{"compound": "FeNiB2", "space_group": "Pmc21", "system": "ε_biax = +2.25% in the (001) plane", "method": "WC", "remark": "doubtful", "density of states within about 0.2 eV of the Fermi energy [states/eV per atom]": 0.165}
{"compound": "K5AgSe3", "space_group": "P-62m", "method": "PBE+D3", "electron band mass [mₑ]": 0.26}
{"compound": "BaSrTa2O6", "space_group": "Amm2", "method": "SevenNet-0 (machine-learned potential)", "atomic volume [A^3/atom]": 14.0}
{"compound": "ZrSnS2Se2", "space_group": "C2", "system": "+3% uniaxial strain along [010], other dimensions held", "method": "PBE", "theoretical lowest direct band-gap energy E_dir [eV]": 0.966}
{"compound": "Ti3Hf2C2N3", "space_group": "Cm", "method": "PBEsol", "theoretical energy band gap [eV]": 0.00}
{"compound": "GePS3", "space_group": "Pc", "system": "same cell size and shape as SnPS3", "method": "r²SCAN+rVV10", "average nearest-neighbor distance [Å]": 2.114, "average distance from the Ge site to its first coordination shell [Å]": 2.584}
{"compound": "WReTe4", "space_group": "P-6m2", "method": "rev-vdW-DF2", "density of states within about 0.2 eV of the Fermi energy [states/eV per atom]": 0.577, "spin polarisation of the electronic states near the Fermi level [%]": 16.65, "largest single-site spin moment (m_max) [μ_B]": 0.384}
{"compound": "lutetium nickel borocarbide", "space_group": "I4/mmm", "method": "optB88-vdW", "density of states within about 0.2 eV of the Fermi energy [states/eV per atom]": 0.502}